First-principles data

r2SCAN+rVV10 gives GaCsSe3 (space group P2_1/c) a nearest neighbours (Ga–Se) of 2.38 Å, a nearest neighbours (Se–Se) of 2.38 Å and a nearest neighbours (Cs–Se) of 3.65 Å.

r²SCAN predicts that LiCmP4O12 (space group C2/c) has a nearest neighbours (P–O) of 1.49 Å, a nearest neighbours (Li–O) of 1.95 Å and a nearest neighbours (Cm–O) of 2.37 Å.

r²SCAN gives Ti4LiS8 (space group C2/m) a nearest neighbours (Ti–S) of 2.40 Å and a nearest neighbours (Li–S) of 2.58 Å.

r2SCAN+U predicts that U5Na7Si4O24 (space group P-1) has a nearest neighbours (Si–O) of 1.60 Å, a nearest neighbours (U–O) of 1.88 Å and a nearest neighbours (Na–O) of 2.28 Å.

r²SCAN gives Al4NbTi5 (space group P4/mmm) a nearest neighbours (Ti–Al) of 2.77 Å and a nearest neighbours (Ti–Nb) of 2.80 Å.

r2SCAN+rVV10 predicts that C20H13Cl2N3 (space group P-1) has a nearest neighbours (C–H) of 1.08 Å, a nearest neighbours (C–N) of 1.33 Å, a nearest neighbours (N–N) of 1.35 Å, a nearest neighbours (C–C) of 1.39 Å and a nearest neighbours (C–Cl) of 1.74 Å.

r²SCAN gives Ce2TaIr4Si3 (space group P-4m2) a nearest neighbours (Ir–Si) of 2.41 Å, a nearest neighbours (Ta–Ir) of 2.53 Å and a nearest neighbours (Ce–Ir) of 3.17 Å.

r²SCAN predicts that Cr2PbCaO8 (space group P-3m1) has a nearest neighbours (Cr–O) of 1.60 Å, a nearest neighbours (Ca–O) of 2.33 Å and a nearest neighbours (Pb–O) of 2.60 Å.